{"compound": "wurtzite GaN", "space_group": "P63mc", "system": "As on N's site next to Mn on Ga's site, in its lowest form at each charge", "method": "HSE06", "remark": "not checked against measurements", "change in formation energy at a hydrostatic volume change of -1.5% (charge -1, Fermi level at the valence band top) [meV]": 385, "change in formation energy at a hydrostatic volume change of +1.5% (charge -1, Fermi level at the valence band top) [meV]": -377, "change in formation energy at -2% biaxial strain in the (001) plane (charge -1, Fermi level at the valence band top) [meV]": 771, "change in formation energy at +2% biaxial strain in the (001) plane (charge -1, Fermi level at the valence band top) [meV]": -920, "change in formation energy at -1% strain under uniaxial stress along [100] in the most favourable orientation (charge -1, Fermi level at the valence band top) [meV]": 92, "change in formation energy at +1% strain under uniaxial stress along [100] in the most favourable orientation (charge -1, Fermi level at the valence band top) [meV]": -172}
{"compound": "sapphire (Al2O3)", "system": "point defect Fe_i, global-minimum configuration found for each charge state", "method": "HSE06", "remark": "the supercell may bias an open shell's anisotropy; not checked against measurements", "change in formation energy at a hydrostatic volume change of -1.5% (charge +3, Fermi level at the valence band top) [meV]": 325, "change in formation energy at a hydrostatic volume change of +1.5% (charge +3, Fermi level at the valence band top) [meV]": -315, "change in formation energy at -2% biaxial strain in the (001) plane (charge +3, Fermi level at the valence band top) [meV]": 521, "change in formation energy at +2% biaxial strain in the (001) plane (charge +3, Fermi level at the valence band top) [meV]": 172, "change in formation energy at -1% strain under uniaxial stress along [100] (charge +3, Fermi level at the valence band top) [meV]": 88, "change in formation energy at +1% strain under uniaxial stress along [100] (charge +3, Fermi level at the valence band top) [meV]": 32}
{"compound": "argutite (GeO2)", "system": "Al_Ge-Si_Ge associate, global-minimum configuration found for each charge state", "method": "HSE06", "remark": "not checked against measurements", "change in formation energy at a hydrostatic volume change of -1.5% (charge -1, Fermi level at the valence band top) [meV]": -112, "change in formation energy at a hydrostatic volume change of +1.5% (charge -1, Fermi level at the valence band top) [meV]": 104, "change in formation energy at -2% biaxial strain in the (001) plane (charge -1, Fermi level at the valence band top) [meV]": -148, "change in formation energy at +2% biaxial strain in the (001) plane (charge -1, Fermi level at the valence band top) [meV]": 117, "change in formation energy at -1% strain under uniaxial stress along [100] (charge -1, Fermi level at the valence band top) [meV]": -11, "change in formation energy at +1% strain under uniaxial stress along [100] (charge -1, Fermi level at the valence band top) [meV]": 25}
{"compound": "HfO2", "space_group": "Pca21, no. 29", "system": "Al_Hf-Y_Hf associate, global-minimum configuration found for each charge state", "method": "HSE06", "remark": "not checked against measurements", "change in formation energy at a hydrostatic volume change of -1.5% (charge -2, Fermi level at the valence band top) [meV]": 100, "change in formation energy at a hydrostatic volume change of +1.5% (charge -2, Fermi level at the valence band top) [meV]": -99, "change in formation energy at -2% biaxial strain in the (001) plane (charge -2, Fermi level at the valence band top) [meV]": 12, "change in formation energy at -1% strain under uniaxial stress along [100] (charge -2, Fermi level at the valence band top) [meV]": -14, "change in formation energy at +1% strain under uniaxial stress along [100] (charge -2, Fermi level at the valence band top) [meV]": 5}
{"compound": "diamond cubic Si", "space_group": "Fd-3m, no. 227", "system": "Se_Si-Sn_Si associate, global-minimum configuration found for each charge state", "method": "HSE06", "change in formation energy at a hydrostatic volume change of -1.5% (charge 0) [meV]": 135, "change in formation energy at a hydrostatic volume change of +1.5% (charge 0) [meV]": -135, "change in formation energy at -2% biaxial strain in the (001) plane in the most favourable orientation (charge 0) [meV]": 164, "change in formation energy at +2% biaxial strain in the (001) plane in the most favourable orientation (charge 0) [meV]": -293, "change in formation energy at -1% strain under uniaxial stress along [110] in the most favourable orientation (charge 0) [meV]": 28, "change in formation energy at +1% strain under uniaxial stress along [110] in the most favourable orientation (charge 0) [meV]": -87}